Calculated properties

At the PBEsol level, SiC [P63/mmc] shows a DOS within ~0.2 eV of E_F of 0.116 states/eV per atom and an energy relative to the P3m1 phase of 486.6 meV atom⁻¹.